Simulation summary

Calculations on Bi4Fe2O9 (R3) with r2SCAN+rVV10 yield a volume of 15 Å³/atom.
Calculations on TlLaO3 (Pnma) with HSE06 yield a volume of 15 Å³/atom.
With r2SCAN+U, we obtain for Fe2MoO6 (P-421m) a volume of 11 Å³/atom.
Calculations on Mn2Pd2H (Cmce) with r²SCAN yield a volume of 13 Å³/atom.